Computed values

r2SCAN gives boron phosphide [No. 216] (in shear on (111) along [-1-12], other stresses relaxed) a true shear stress (at 1.4% shear strain) of 2.26 GPa, a true shear stress (at 3.5% shear strain) of 5.75 GPa, a true shear stress (at 7% shear strain) of 11.8 GPa, a true shear stress (at 10.5% shear strain) of 18.1 GPa, a true shear stress (at 14% shear strain) of 24.4 GPa and a true shear stress (at 17.5% shear strain) of 30.3 GPa.

RPBE gives titanium diboride [No. 191] (AlB2-type structure, in shear on (10-10) along [-12-10], other stresses relaxed) a true shear stress (at 1.4% shear strain) of 3.95 GPa, a true shear stress (at 3.5% shear strain) of 9.85 GPa, a true shear stress (at 7% shear strain) of 19.5 GPa, a true shear stress (at 10.5% shear strain) of 28.8 GPa, a true shear stress (at 14% shear strain) of 37.4 GPa and a true shear stress (at 17.5% shear strain) of 45.1 GPa.

r2SCAN gives cobalt disilicide [No. 225] (fluorite-type structure, in shear on (111) along [1-10], other stresses relaxed) (remark: past the first instability in r2SCAN) a true shear stress (at 35% shear strain) of 21.1 GPa, a true shear stress (at 36.8% shear strain) of 21.5 GPa, a true shear stress (at 38.5% shear strain) of 21.3 GPa and a true shear stress (at 42% shear strain) of -3.38 GPa.

PBEsol gives Ag3Sn [No. 59] (D0a structure, axes b < c < a, in shear on (010) along [001], other stresses relaxed) a true shear stress (at 1.4% shear strain) of 0.47 GPa, a true shear stress (at 3.5% shear strain) of 1.13 GPa, a true shear stress (at 7% shear strain) of 2.00 GPa, a true shear stress (at 8.8% shear strain) of 2.28 GPa, a true shear stress (at 9.6% shear strain) of 2.39 GPa and a true shear stress (at 10.5% shear strain) of 2.47 GPa.

RPBE gives trinickel aluminide [No. 221] (L12 structure, in shear on (111) along [11-2], other stresses relaxed) a true shear stress (at 1.4% shear strain) of 0.79 GPa, a true shear stress (at 3.5% shear strain) of 1.83 GPa, a true shear stress (at 7% shear strain) of 3.13 GPa, a true shear stress (at 10.5% shear strain) of 3.84 GPa and a true shear stress (at 12.2% shear strain) of 4.00 GPa.

r2SCAN gives germanium monotelluride [No. 160] (polar rhombohedral structure, in shear on (10-11) along [-12-10], other stresses relaxed) a true shear stress (at 5.7% shear strain) of 2.04 GPa.

r2SCAN+rVV10 gives C [P63/mmc] (graphitic structure, in shear on (10-10) along [-12-10], other stresses relaxed) (remark: past the first instability in r2SCAN+rVV10) a true shear stress (at 35% shear strain) of 111.4 GPa and a true shear stress (at 38.5% shear strain) of 109.7 GPa.

PBEsol predicts that silicon carbide [No. 216] (in shear on (110) along [001], other stresses relaxed) has a true shear stress (at 1.4% shear strain) of 3.42 GPa, a true shear stress (at 3.5% shear strain) of 8.52 GPa, a true shear stress (at 7% shear strain) of 17.0 GPa, a true shear stress (at 10.5% shear strain) of 25.3 GPa, a true shear stress (at 14% shear strain) of 33.4 GPa and a true shear stress (at 17.5% shear strain) of 40.9 GPa.

RPBE gives cobalt [No. 225] (in shear on (111) along [-1-12], other stresses relaxed) a true shear stress (at 1.4% shear strain) of 1.05 GPa, a true shear stress (at 3.5% shear strain) of 2.70 GPa, a true shear stress (at 7% shear strain) of 5.51 GPa, a true shear stress (at 10.5% shear strain) of 8.29 GPa and a true shear stress (at 14% shear strain) of 11.1 GPa.

PBEsol predicts that an ordered alloy with Al on 1 of 16 Ge sites in Ge [Fd-3m] (neutral Ge15Al cell of symmetry F-43m, in shear on (111) along [11-2], other stresses relaxed) has a true shear stress (at 1.4% shear strain) of 0.41 GPa, a true shear stress (at 3.5% shear strain) of 1.04 GPa, a true shear stress (at 7% shear strain) of 2.00 GPa, a true shear stress (at 10.5% shear strain) of 2.91 GPa, a true shear stress (at 14% shear strain) of 3.67 GPa and a true shear stress (at 17.5% shear strain) of 4.22 GPa.

PBEsol gives zinc telluride [No. 216] (in shear on (111) along [1-10], other stresses relaxed) a true shear stress (at 42% shear strain) of 3.43 GPa.

PBEsol gives scandium trialuminide [No. 221] (L12 structure, in shear on (001) along [110], other stresses relaxed) a true shear stress (at 1.4% shear strain) of 1.13 GPa, a true shear stress (at 3.5% shear strain) of 2.76 GPa, a true shear stress (at 7% shear strain) of 5.21 GPa, a true shear stress (at 10.5% shear strain) of 7.45 GPa, a true shear stress (at 14% shear strain) of 9.32 GPa and a true shear stress (at 17.5% shear strain) of 10.2 GPa.